formula & symmetry & case & functional & lattice constant a [Å] & lattice constant c [Å] & mean distance from the doped site to its 6 nearest neighbours [Å] & change in volume per atom [%] \\
\hline
PtAuGa₂ intermetallic & P3̄m1, No. 164 & Si-on-Ga substitution, 16.7% Si doping & r2SCAN meta-GGA & 3.896 & 5.380 & 2.541 & -1.133 \\